First-principles data

With rev-vdW-DF2, we obtain for SiH2(ads) on Ru(10-15) (remark: some starts fell apart, so it may be short-lived) a nearest-neighbour Si_ads–Ru_surf distance of 2.36 Å, a nearest-neighbour H_ads–Ru_surf distance of 1.75 Å and an intra-adsorbate Si–H bond length of 1.76 Å. With rev-vdW-DF2, we obtain for SiH3Cl adsorbed on Ru/Si-terminated CsCl-type RuSi(110) (remark: some starts fell apart, so it may be short-lived) a nearest-neighbour Si_ads–Ru_surf distance of 2.43 Å, a nearest-neighbour H_ads–Ru_surf distance of 1.68 Å, a maximum Si-H bond length within the adsorbate of 1.82 Å and an intra-adsorbate Si–Cl bond length of 2.09 Å.